Computed values

(0 1 0) Cl2 Sr1 surface (Pnnm), thickness t = 16.6 Å | PET-OMAD-S (machine-learned potential) | surface formation energy: 0.3 J/m²